DFT results

Calculations on a Na substitutional on Ga in wurtzite gallium(III) nitride (charge -1, spin 1/2, about Cs symmetry, nucleus: Ga with 4 N at 1.94 to 1.95 Å, 3.43 Å from the atom with the most spin) with PBEsol on HSE06 geometries (remark: the isotropic part lacks core polarization) yield an isotropic ⁶⁹Ga hyperfine coupling a of -11.4 MHz and an axial ⁶⁹Ga hyperfine coupling b (A∥ = a + 2b) of 0.45 MHz.